## gas-phase dissociative electron attachment e⁻ + AlCl2(OEt) → AlCl(OEt) + Cl⁻
B2GP-PLYP-D3(BJ)//ωB97X-D3(BJ) results
remark: not checked against measurements
thermochemical threshold at 0 K: 1.46 eV

## the gas-phase dissociative electron attachment e⁻ + CF3OCF=CF2 → CF3O⁻ + C2F3, parent molecule: perfluoro(methyl vinyl ether)
PBE0-D3(BJ)//ωB97X-D3(BJ) results
remark: not checked against measurements
thermochemical threshold at 0 K: 0.31 eV

## the gas-phase dissociative electron attachment e⁻ + SnEtCl → SnEt⁻ + Cl
B2GP-PLYP-D3(BJ)//ωB97X-D3(BJ) results
remark: not checked against measurements
thermochemical threshold at 0 K: 3.09 eV

## CH₃CO⁻ formation by electron attachment to gas-phase OAc with loss of a neutral oxygen atom, parent molecule: the neutral radical of the acetato ligand
r2SCAN-D4//ωB97X-D3(BJ) results
remark: not checked against measurements
thermochemical threshold at 0 K: 4.45 eV